Simulation summary

## amorphous GaF3, reaction Ga* + 3 F* + 3 Zn(C2H5)2(g) → Ga vacancy + Ga(C2H5)3(g) + 3 ZnF(C2H5)(g) at a top Ga atom (originally bonded to 5 F), 1.39 nm^2 surface supercell
ωB97M-V//r2SCAN+rVV10 results
remark: r2SCAN+rVV10 missed its lab check on which materials etch; one site of one small amorphous model
ΔE_overall per atom removed: 2.20 eV

## fluorinated m-HfO2(-111), F areal density 18.3 × 10¹⁴ cm⁻², reaction Hf* + 4 F* + SiH4(g) → Hf vacancy + HfHF3(g) + SiH3F(g) at a top Hf atom (originally bonded to 6 F; already out on the surface, 6.3 Å from its lattice site), rebuilt surface, 1.31 nm² simulation cell
RPBE//r2SCAN+rVV10 results
remark: r2SCAN+rVV10 missed its lab check on which materials etch; the surface has many rebuilt forms, and lower ones may exist; the surface is metastable, as it has a lower form
ΔE_overall per atom removed: 1.92 eV

## α-AlF3(01-12) carrying one AlF3 adspecies, reaction Al* + 3 F* + 2 N2H4(g) → AlF3(N2H4)2(g) at the added Al atom (originally bonded to 5 F), 1.92 nm^2 surface supercell
RPBE//r2SCAN+rVV10 results
remark: not checked against measurements
ΔE_overall per atom removed: -0.30 eV